Simulation summary

monoclinic Cu₂SiS₃ | r²SCAN | ρ_calc 3.99 g/cm3 | formation energy ΔEcp relative to the most competing phases 6 meV atom⁻¹ | cohesive energy per atom 4.10 eV/atom [observed: density 3.63 g/cm³ (low-temperature)]
alpha-trititanium pentoxide | r²SCAN | ρ_calc 4.02 g/cm3 | formation energy ΔEcp relative to the most competing phases 5 meV atom⁻¹ | total density of states (TDOS) at EF 0.33 per eV per atom [observed: Ti3O5 (high-temperature monoclinic (anosovite-like), C2/m): density 4.11 g/cm³ (298 K, X-ray density, metastable at room temperature)]
monoclinic TbZrVO₆ [Pc, no. 7] | r²SCAN | ρ_calc 6.21 g/cm3 | formation energy ΔEcp relative to the most competing phases 33 meV atom⁻¹
monoclinic Sn₂TaO₆ [P2/c, no. 13] | r2SCAN+rVV10 | ρ_calc 7.65 g/cm3 | formation energy ΔEcp relative to the most competing phases 55 meV atom⁻¹ | cohesive energy per atom 5.91 eV/atom
orthorhombic Li₂Co₂Rh₂Ga₅ [Cmcm, no. 63] | r²SCAN | ρ_calc 7.94 g/cm3 | formation energy ΔEcp relative to the most competing phases 22 meV atom⁻¹ | cohesive energy per atom 3.86 eV/atom | total density of states (TDOS) at EF 0.50 per eV per atom
tetragonal LiYO2 [I41/amd] | r²SCAN | ρ_calc 4.16 g/cm3 | formation energy ΔEcp relative to the most competing phases 32 meV atom⁻¹ | cohesive energy per atom 5.99 eV/atom [observed: LiYO2 (phase not stated): density 4.12 g/cm³]
tetragonal K₂Cd₂OTe₂ [I4/mmm, no. 139] | GGA-PBEsol | ρ_calc 5.17 g/cm3 | formation energy ΔEcp relative to the most competing phases 67 meV atom⁻¹
orthorhombic BiCo₂GaO₅ [Aem2, no. 39] | r2SCAN+U+rVV10 | ρ_calc 7.66 g/cm3 | formation energy ΔEcp relative to the most competing phases 143 meV atom⁻¹
cubic sulfur [Pa3̄, no. 205] | r2SCAN+D4 | ρ_calc 2.14 g/cm3 | formation energy ΔEcp relative to the most competing phases 57 meV atom⁻¹ [observed: S (octahedral (orthorhombic), Fddd): density 2.07 g/cm³ (273 K)]
monoclinic ScV₂O₆ [Cm, no. 8] | r2SCAN+U | ρ_calc 3.35 g/cm3 | formation energy ΔEcp relative to the most competing phases 56 meV atom⁻¹
orthorhombic TaFeAl₂ [Pmm2, no. 25] | r²SCAN | ρ_calc 8.43 g/cm3 | formation energy ΔEcp relative to the most competing phases 72 meV atom⁻¹ | cohesive energy per atom 5.22 eV/atom | total density of states (TDOS) at EF 0.20 per eV per atom
Ca2Cu3Mn3Tc8O24 [Pm-3] | r2SCAN+U | ρ_calc 6.15 g/cm3 | formation energy ΔEcp relative to the most competing phases 35 meV atom⁻¹
NaAgO2 [P21/c] | r²SCAN | ρ_calc 5.23 g/cm3 | cohesive energy per atom 3.17 eV/atom
MnPo2 [R-3m] | r2SCAN+rVV10 | ρ_calc 8.92 g/cm3 | formation energy ΔEcp relative to the most competing phases 12 meV atom⁻¹ | cohesive energy per atom 3.00 eV/atom | total density of states (TDOS) at EF 0.49 per eV per atom
Ba4Zn3Fe2Si3O16 [P21] | r²SCAN | ρ_calc 4.76 g/cm3 | formation energy ΔEcp relative to the most competing phases 58 meV atom⁻¹ | cohesive energy per atom 5.50 eV/atom
orthorhombic SrTa₃O₄ [Ama2, no. 40] | r²SCAN | ρ_calc 10.26 g/cm3 | formation energy ΔEcp relative to the most competing phases 82 meV atom⁻¹ | cohesive energy per atom 7.12 eV/atom | total density of states (TDOS) at EF 0.13 per eV per atom
orthorhombic Ni₄Si₃ [Cmcm, no. 63] | r²SCAN | ρ_calc 6.34 g/cm3 | formation energy ΔEcp relative to the most competing phases 79 meV atom⁻¹ | cohesive energy per atom 5.08 eV/atom | total density of states (TDOS) at EF 0.55 per eV per atom
rhombohedral Tb₂OI₂ [R3̄m, no. 166] | rev-vdW-DF2 | ρ_calc 7.72 g/cm3 | formation energy ΔEcp relative to the most competing phases 205 meV atom⁻¹ | total density of states (TDOS) at EF 0.05 per eV per atom
hexagonal Ba₃TiN₃ [P6₃/m, no. 176] | r²SCAN | ρ_calc 4.91 g/cm3 | formation energy ΔEcp relative to the most competing phases 185 meV atom⁻¹ | cohesive energy per atom 4.55 eV/atom
tetragonal GaTi₂SiN₅ [I4₁/amd, no. 141] | r²SCAN | ρ_calc 4.72 g/cm3 | formation energy ΔEcp relative to the most competing phases 112 meV atom⁻¹ | cohesive energy per atom 5.79 eV/atom | total density of states (TDOS) at EF 0.07 per eV per atom
monoclinic Au₂GaSi₂ [P2₁/m, no. 11], no spin | r²SCAN | ρ_calc 9.03 g/cm3 | cohesive energy per atom 3.89 eV/atom | total density of states (TDOS) at EF 0.192 per eV per atom
trigonal Ge₃SiTe₅ [P31m, no. 157] | r2SCAN+rVV10 | ρ_calc 5.71 g/cm3 | formation energy ΔEcp relative to the most competing phases -2 meV atom⁻¹ | cohesive energy per atom 3.36 eV/atom | total density of states (TDOS) at EF 0.21 per eV per atom
triclinic ZrNO₄ [P1̄, no. 2] | r2SCAN+rVV10 | ρ_calc 3.73 g/cm3 | formation energy ΔEcp relative to the most competing phases 67 meV atom⁻¹ | cohesive energy per atom 5.65 eV/atom
rhombohedral Ga₅Ge₂Bi [R3̄m, no. 166] | r²SCAN | ρ_calc 5.74 g/cm3 | formation energy ΔEcp relative to the most competing phases 45 meV atom⁻¹ | cohesive energy per atom 2.99 eV/atom | total density of states (TDOS) at EF 0.01 per eV per atom